crystal	space group	functional	remark	calculated direct band gap [eV]
WOBr₃	C2/m, monoclinic	HSE	-	1.15
Ho₄O₅Cl₂	R-3m, rhombohedral	HSE	4f levels left out	6.37
Cs2P3	Fmmm	HSE	-	1.43
ThNI	P4/nmm, tetragonal	HSE	-	3.72